DFT results

| compound | space group | system | functional | substitutional energy [eV] |
|---|---|---|---|---|
| Rb2NaHgF6 | Fm-3m | Cd atom occupying a Hg lattice site (CdHg), 1 out of 4 | MACE-MPA-0 (machine-learned potential) | -2.20 |